r²SCAN predicts that amorphous Zn60Si22Sn18 oxide (remark: a learned potential made the glass) has a static dielectric constant of 11.4.
r²SCAN predicts that a-HfO2–La2O3–TiO2 (64.8 mol% HfO2, 11.7 mol% La2O3, 23.5 mol% TiO2) (remark: a learned potential made the glass) has a static dielectric constant of 21.5.
r2SCAN with HSE06's shift predicts that a-ZnO–GeO2–In2O3–HfO2 (38.6 mol% ZnO, 35.1 mol% GeO2, 17 mol% In2O3, 9.4 mol% HfO2) (remark: a learned potential made the glass) has an index of refraction at 633 nm of 1.957.
a learned potential gives a-Si0.87Al0.13O1.34N0.4 a density (d) of 2.493 g cm⁻³, a number density of atoms of 74.79 atoms/nm³ and an average cation coordination of 4.007.